Q: What does DFT (r2SCAN) give for a (10-10) slab of TiNbRu4Al2 intermetallic (R-3m) (film thickness 3.7 Å)?
A: The E_vac − E_F is 4.23 eV.

Q: What does DFT (PBE) give for C15 LaRu2?
A: The electronic density of states near the Fermi level (within about 0.4 eV) is 1.363 states/eV per atom.

Q: What does PBE+D3(BJ) give for a free-standing 2D crystal of niobium tungsten telluride NbWTe4 (Pmn2_1) (1L)?
A: The energy of cleavage is 0.65 J m⁻².

Q: What does DFT (r2SCAN) give for a (110) thin film of elemental lithium (Li) (ca. 11 Å thick, outermost lithium exchanged for cadmium)?
A: The E_vac − E_F is 3.86 eV.